{"compound": "CuRuRhNi", "space_group": "No. 216", "system": "using the CuRuCoNi cell parameters", "method": "DFT-r2SCAN", "magnetic moment [μB/atom]": 0.1}
{"compound": "SbVS₄", "system": "nanosheet", "method": "DFT-PBE", "magnetic moment [μB/atom]": 0.1}